Simulation summary

1. YbPd2Si (space group Pnma): DFT-r2SCAN volume scaling exponent of the magnetic moment -0.72, bulk modulus B 121 GPa
2. NbMo2Se4S2 (space group R3m): r²SCAN+rVV10 volume scaling exponent of the magnetic moment 1.22, bulk modulus B 39.4 GPa
3. L12 MnPt3 (space group Pm-3m): DFT-r2SCAN volume scaling exponent of the magnetic moment 0.42, bulk modulus B 227 GPa
4. Ni4RhPt5 (space group P4/mmm): DFT-r2SCAN volume scaling exponent of the magnetic moment 1.02, bulk modulus B 238 GPa
5. Y6NiSn2 (space group P-62m): DFT-r2SCAN volume scaling exponent of the magnetic moment -0.26, bulk modulus B 61.9 GPa
6. FeIr2Al4 (space group R-3m): DFT-r2SCAN volume scaling exponent of the magnetic moment 1.07, bulk modulus B 172 GPa
7. Sr2ZnTaO6 (space group C2/m): DFT-r2SCAN volume scaling exponent of the magnetic moment 0.40, bulk modulus B 137 GPa
8. Nb2NiZn3 (space group P63/mmc): DFT-r2SCAN volume scaling exponent of the magnetic moment 2.74, bulk modulus B 168 GPa
9. V5Te8 (space group C2/m): r²SCAN+rVV10 volume scaling exponent of the magnetic moment 0.51, bulk modulus B 53.4 GPa
10. Fe7Ir (space group P4/mmm): DFT-r2SCAN volume scaling exponent of the magnetic moment 0.60, bulk modulus B 188 GPa
11. Sr2HfIrO6 (space group Fm-3m): DFT-r2SCAN volume scaling exponent of the magnetic moment 0.11, bulk modulus B 189 GPa
12. FeCo7 (space group Fmmm): DFT-r2SCAN volume scaling exponent of the magnetic moment 0.44, bulk modulus B 206 GPa